Computed values

gas-phase insertion pathway from TaF5 + SiCl2 to Ta(SiCl2F)F4; ωB97X-D3(BJ); Ta–F distance in the product (broken bond) 3.58 Å; Mayer bond order (MBO) of the cleaved Ta–F bond in the product 0.00; distance between the newly bonded Ta and Si atoms in the product 2.61 Å; Ta–Si Mayer bond order in the product (new bond) 0.91; distance between the newly bonded Si and F atoms in the product 1.59 Å; Si–F Mayer bond order in the product (new bond) 1.18
gaseous TaF2(NH2)⁺, doublet, cation of: amidodifluorotantalum; ωB97X-D3(BJ); r(Ta-F) (center to ligand) 1.823 Å; r(Ta-N) 1.900 Å; F-Ta-F bond angle 128 °; F-Ta-N bond angle 116 °
TaF5 + BCl3 → TaClF4 + BCl2F TS (ligand exchange, gas phase), singlet path, step 2 of 2; ωB97X-D3(BJ); Ta–F distance (bond broken in the reaction) 2.19 Å; Mayer bond index of the Ta-F bond that the reaction cleaves 0.33; B–Cl distance (bond broken in the reaction) 2.17 Å; Mayer bond index of the B-Cl bond that the reaction cleaves 0.55; tantalum–chlorine distance for the bond that the reaction forms 2.45 Å; MBO of the Ta–Cl bond that forms in the reaction 0.74
TaF5···SiCl3 pre-reaction complex for gas-phase abstraction leading to TaF4 + SiCl3F, doublet; ωB97X-D3(BJ); Ta–F distance (bond broken in the reaction) 1.90 Å; Mayer bond index of the Ta-F bond that the reaction cleaves 0.92; silicon–fluorine distance for the bond that the reaction forms 2.77 Å; MBO of the Si–F bond that forms in the reaction 0.05